rVV10 gives a neutral vacant selenium site (site 3 of 4) in HfPt$_2$S$_2$Se$_4$ (P3m1, no. 156) (pure-element reservoirs, 36-atom supercell) a formation energy of 1.73 eV.
GGA-PBEsol gives the TeZr$_3$(110) surface (P4/mmm, no. 123) (t$_{film}$ = 10.5 Å) a density of electronic states g(E) within roughly 0.2 eV on either side of the Fermi level of 1.130 states/eV per atom.
rVV10 predicts that a two-dimensional crystal of CdCl$_6$V$_2$ (C2/m, no. 12) (1L nanosheet) (remark: not the ground state) has an electron effective mass of 0.75 m_0.
GGA-PBEsol predicts that the (100) surface of MgRu2Sn2 (P4/mbm) (7.4 Å film) has a density of electronic states g(E) within roughly 0.2 eV on either side of the Fermi level of 1.139 states/eV per atom.
r²SCAN+SOC predicts that a neutral vacant yttrium site (site 2 of 2) in ordered YTe$_{0.5}$Se$_{0.5}$ (R3m, no. 160) (pure-element reservoirs, 28-atom supercell) (remark: doubtful: it includes the strain energy of another functional's geometry) has a formation energy of 1.57 eV.
PBEsol+D3 gives chalcopyrite silver thioaluminate an elastic stiffness c44 of 23.12 GPa, a Poisson's ratio (Voigt–Reuss–Hill average) of 0.393, a polycrystalline longitudinal elastic wave velocity v$_l$ of 5.077 km s⁻¹, a polycrystalline transverse sound velocity of 2.134 km s⁻¹ and a θ$_D$ from the mean sound velocity of 262.7 K.
r²SCAN gives Ba$_2$Ga$_3$Sn$_5$ (P$\bar{4}$m2, no. 115) a density of electronic states g(E) within roughly 0.4 eV on either side of the Fermi level of 0.388 states/eV per atom.
PET-OMat-S (machine-learned potential) predicts that Au$_2$MgScSi$_2$ (P$\bar{6}$m2, no. 187) has a volume per atom of 17.8 Å^3/atom.
r²SCAN gives the Fe$_2$Ni$_3$Pt$_4$(100) surface (C2/m, no. 12) (t$_{film}$ = 7.8 Å) a surface energy per unit area of 2.05 J m⁻².
HSE predicts that neutral titanium on the lanthanum site in LaRh$_2$Ti$_2$ (I4/mmm, no. 139) (supercell size: 25 atoms) (remark: doubtful: a missing or small moment may come from starting with too little spin, or none) has a density of electronic states g(E) within roughly 0.4 eV on either side of the Fermi level of 0.772 states/eV per atom.
r²SCAN gives the ordered LiBa$_{0.5}$Sr$_{0.5}$Bi(11$\bar{2}$0) surface (P$\bar{3}$m1, no. 164) (t$_{film}$ = 4.9 Å) an electron affinity of 2.37 eV.
r²SCAN predicts that the (110) surface of Ta4Ru (I4/m) (10.2 Å film) has a work function Φ of 4.06 eV.
HSE predicts that a gold-for-nickel substitution (next to 3 Al, 7 Ni and 2 Zn) in AlNi$_4$Zn (C2/m, no. 12) (1/24 substitution) has a density of electronic states g(E) within roughly 0.4 eV on either side of the Fermi level of 0.446 states/eV per atom.
DFT-LDA predicts that a carbon-for-nitrogen substitution (site 3 of 5) in Ga$_5$InN$_5$Sb (P3m1, no. 156) (1/15 substitution) (remark: doubtful: it includes the strain energy of another functional's geometry) has a substitutional energy of 3.41 eV.
GGA-PBEsol gives As substituting for Ge (5-fold site) in CaPdPtGe2 (Cmme) (1 in 12) a density of electronic states g(E) within roughly 0.4 eV on either side of the Fermi level of 0.474 states/eV per atom.
HLE16 gives neutral interstitial rhodium in CsRhSe$_2$ (P$\bar{3}$m1, no. 164) (supercell size: 36 atoms) a net spin magnetic moment per cell of 1 μ_B and a maximum local spin moment of 0.556 μ_B.
HSE gives BCNa (P6$_3$/mmc, no. 194) an E$_{form}$ of -0.06 eV atom⁻¹.
MACE-MPA-0 (machine-learned potential) predicts that AgAl$_2$MgPd (P$\bar{1}$, no. 2) has a θ$_D$ from the mean sound velocity of 269.4 K.
HSE predicts that the Al$_2$LaSc$_2$(100) surface (P4/mbm, no. 127) (t$_{film}$ = 4.3 Å) has a density of electronic states g(E) within roughly 0.2 eV on either side of the Fermi level of 0.959 states/eV per atom.
MGGAC predicts that CaCoSb$_2$ (P4/nmm, no. 129) has a net magnetic moment μ of 0.35 μ_B/atom.
HSE predicts that a thin (110)-oriented layer of BiInMgSn (about 7 Å thick, orientation given in the ordered crystal's axes, with thallium in place of the outermost indium) (remark: doubtful: this k-mesh is coarse for a metal) has a work function Φ of 3.95 eV.
HSE gives a thin (100)-oriented layer of Ga$_4$LaTi$_2$ (about 14 Å thick, orientation given in the ordered crystal's axes, with zinc in place of the outermost gallium) a density of electronic states g(E) within roughly 0.2 eV on either side of the Fermi level of 0.804 states/eV per atom.
GGA-PBEsol gives B$_2$Fe$_3$ (P4/mbm, no. 127) a polycrystalline transverse sound velocity of 4.316 km s⁻¹ and a θ$_D$ from the mean sound velocity of 704.6 K.
N12-SX gives the CdCl$_6$KSb(11$\bar{2}$0) surface (P312, no. 149) (t$_{film}$ = 10.3 Å) a calculated band gap of 4.26 eV.